At the LAK on r2SCAN geometries level, an O atom (bonded to 3 In and 1 Zn; 2.60 Å from the defect) at interstitial H (charge -1; as H on metal; nearest metals Zn at 1.8 Å, In at 1.9 Å, In at 2.8 Å, Ga at 2.8 Å and In at 3.1 Å) in amorphous InGaZnO4 of low density (5.24 g/cm³) (remark: such values missed their lab check; a learned potential made the glass; usually not the lowest form at this charge) shows a nuclear quadrupole coupling constant C_Q of ¹⁷O of 2.93 MHz.